First-principles data

CuRhSnS4 [#91] was studied in r2SCAN+rVV10, where its mass per unit volume equals 5.32 g cm⁻³, its energy above the convex hull of competing phases equals -86 meV per atom and its E_coh equals 4.30 eV/atom.

A neutral Ni vacancy in ZrNiIr [P63/mmc] was studied in r2SCAN, where its change in total supercell magnetisation on introducing a vacancy equals 0.00 μ_B.

Within r2SCAN+rVV10, LiB6C (010) [#38] is found to have an IP of 3.96 eV.

InAl2N3 [Cmc21] was studied in LDA, where its shear modulus equals 99 GPa and its modulus of elasticity in tension equals 253 GPa.

Within r2SCAN, Sr24Hf3ZrO32 [#221] is found to have a heat of formation of -3.17 eV/atom.

SrTiTeO6 [#149] was studied in r2SCAN (on a learned potential's structures, which DFT didn't relax again where its forces were small, with any size correction from that potential's own relaxations) (remark: here with no correction for the supercell's size), where its interstitial Cu migration barrier along the lowest-energy path equals 0.37 eV.

filled Ti2Ni-type Zr4Cu2O was studied in r2SCAN, where its heat of formation equals -0.98 eV/atom.

Within r2SCAN, Fe5CoGa2 [#55] is found to have a heat of formation of -0.13 eV/atom.